First-principles data

crystal & system & theory & remark & result \\
\hline
C-doped InAlP$_{2}$ (P4̅m2), 3.12% C_P, 6.8×10²⁰ cm⁻³ & ordered alloy phase, periodic dopants in the neutral charge state, undoped r2SCAN lattice vectors, spin-orbit effects omitted & TASK on r2SCAN geometries & the same calculation in HSE06 missed its lab check; the band edge that is followed isn't the host's outermost in this method & computed E$_{g}$(charged) − E$_{g}$(neutral) for the undoped host with as many holes in jellium 0.032 eV \\
Ge-doped BAs (F-43m, 3.12% of As sites substituted, 1.1×10²¹ cm⁻³) & neutral dopants on a regular lattice, r2SCAN cell of the dopant-free crystal, SOC off & TASK on r2SCAN geometries & the same calculation in HSE06 missed its lab check & computed E$_{g}$(charged) − E$_{g}$(neutral) for the undoped host with as many holes in jellium 0.020 eV; optical effective mass for the same hole doping modelled by a uniform neutralising background instead of dopants 0.312 m0; unscreened plasma frequency ħω_p (undoped host, same hole density, compensating jellium) 2.25 eV \\